RbMgBi [P4/nmm], -2.25% biaxial strain in the (110) plane, other dimensions held by GGA-PBEsol -> energy relative to the unstrained cell 6.044 meV/atom, mean in-plane stress, positive in tension -1.287 GPa
cubic Laves phase Cr2Ti, +1.5% (001) biaxial strain by HSEsol -> lowest optical phonon at the zone centre (negative if imaginary) 240.0 cm⁻¹
A15 V3Ga [Pm-3n], +1.8% shear strain between [110] and [001] by HSE06 hybrid DFT (remark: doubtful: the cells may differ in a second way, such as a distortion that only some of them made, so their differences needn't come from the stated change; without LO-TO splitting) -> highest zone-center phonon 270 cm⁻¹
CsH2I [Pmmn, #59] by r2SCAN meta-GGA -> volume 31.7 Å³ per atom
Pt3Mo [Pmmn, #59] by DFT-LDA -> volume 14.8 Å³ per atom
CdNa2GeSe3S [Cm, #8] by HSE06 hybrid DFT (remark: doubtful: it includes the strain energy of another functional's geometry) -> energy of mixing from Na2CdGeSe4 and Na2CdGeS4 in the I-42m structure 1.767 meV/atom
ZnO, sheared by +3% between the [0001] and [11-20] axes by r2SCAN-L -> energy relative to the unstrained cell 1.270 meV/atom, shear stress 1.105 GPa
SnTi2N [P63/mmc, #194] by GGA-PBEsol (remark: without LO-TO splitting) -> highest zone-center phonon 595 cm⁻¹